First-principles data

Q: What does r2SCAN+SOC give for tetragonal FrNaH2 (space group P4/nmm)?
A: The formation enthalpy is -0.24 eV atom⁻¹.

Q: What does r2SCAN give for trigonal Ru4Rh3Co5 (space group P3m1)?
A: The formation enthalpy is 0.11 eV atom⁻¹.

Task: estimate the r2SCAN+D3(BJ) result for monoclinic AuAsTe (space group C2/m) (remark: doubtful: it includes the strain energy of another functional's geometry).
Answer: formation enthalpy 0.03 eV atom⁻¹

Q: What does MACE-MPA-0 (machine-learned potential) give for W2Mo13 (space group P-1)?
A: The formation enthalpy is 0.00 eV atom⁻¹.